DFT results

r2SCAN run on rubidium lithium copper arsenide (RbLiCuAs) (P21/m) finished: calculated smallest direct gap = 1.008 eV
HSE06 run on barium aluminum vanadium oxide (BaAl2V2O8) (P-3), with the lattice vectors of BaAl2Zr2O8 finished: largest spin moment on one atom = 0.950 μB
PBEsol run on hexagonal gallium monophosphide, applied [1-100]–[0001] shear of +1.5% (remark: doubtful) finished: mean electron mass = 0.18 electron masses [expt.: GaP (F-43m): electron mass 0.25 m_e (n-type, cyclotron mass, B along [100], pulsed-field cyclotron resonance)]
PET-OMat-S (machine-learned potential) run on magnesium mercury zinc selenide (MgHg2Zn2Se5) (R3m), with the lattice vectors of CdHg2Zn2Se5 finished: elastic constant C44 = 15.61 GPa, Poisson's ratio (Hill average) = 0.316, longitudinal speed of sound in a polycrystal = 3.392 km/s, transverse speed of sound in a polycrystal = 1.759 km/s, elastic Debye temperature = 193.8 K
HSE06 run on potassium cobalt oxide (K4Co7O16) (P21) (remark: doubtful: the cell isn't fully relaxed) finished: net moment = 0.41 μB per atom
LDA run on intermetallic CoPd5 (R32), 6 GPa finished: net moment = 0.61 μB per atom
r²SCAN+rVV10 run on intermetallic NbTa5Mo6 (Immm), with the lattice vectors of NbW5Mo6 finished: density of states within about 0.4 eV of the Fermi level = 0.657 states/eV per atom
DD-RSH-CAM run on Si2H12B2N2 (P21/c) finished: calculated smallest direct gap = 6.970 eV
r²SCAN+D3(BJ) run on SSe7Sn3Zr (P3m1) (remark: doubtful) finished: lattice constant c = 24.69 Å
PET-MAD-S 1.6 (machine-learned potential) run on Cd2SnSiAs4 (I-42m) (remark: without LO-TO splitting) finished: top optical phonon = 378 cm⁻¹
r2SCAN run on Zn2Hg3S2Te3 (Cm) finished: volume = 28.5 Å³ per atom
LDA run on GaIn3P2Sb2 (Amm2) finished: calculated band gap = 0.00 eV
CHGNet 0.3.0 (machine-learned potential) run on BrClH2O2PbSr (P3m1), -0.8% [11-20] uniaxial strain finished: energy relative to the unstrained cell = 0.083 meV/atom, uniaxial stress, positive in tension = -0.174 GPa
sX-LDA run on Rb3SiTe3 (C2/m) finished: calculated band gap = 2.06 eV
optB88-vdW run on C12H12S4 (P21/c), 2 GPa finished: calculated smallest direct gap = 1.208 eV
OFR2 run on intermetallic Hf2MnCo3 (R-3m), (0001) in-plane biaxial strain of -1.5%, no out-of-plane cell relaxation finished: net moment = 0.48 μB per atom
r²SCAN+rVV10 run on copper tin zinc oxide (Cu2Sn3ZnO6) (P4mm), with the lattice vectors of Cd2Sn3ZnO6 finished: mean distance to the nearest neighbour = 2.054 Å, mean distance from the Cu site to its 4 nearest neighbours = 1.974 Å
DD-PBE0 run on C6H10ClNPbS2 (P-1) finished: calculated smallest direct gap = 5.193 eV
r2SCAN run on Pb3S2Sn2Te3 (R3m) finished: calculated smallest direct gap = 0.615 eV
vdW-DF2 run on Mg2Ta3O8 (C2/m) (remark: doubtful: it includes the strain energy of another functional's geometry) finished: energy of formation = -2.89 eV per atom
rVV10 run on hafnium vanadium tin sulfide (HfV2SnS8) (P2/m) finished: energy of formation = -0.96 eV per atom
MS0 run on ReW3S4Se4 (Imm2) (remark: doubtful: it includes the strain energy of another functional's geometry) finished: energy of formation = -0.50 eV per atom
HSE06 run on stannite Cu2HgS4Sn, 8 GPa finished: onset of strong absorption (10 per μm) = 2.095 eV, reflectance at 589 nm = 27.52 %, refractive index at 589 nm = 3.127, extinction coefficient at 589 nm = 0.473, refractive index at 193 nm = 2.489, extinction coefficient at 193 nm = 1.747
MS1 run on potassium iron fluoride (KFeF6) (R-3) finished: net moment = 0.38 μB per atom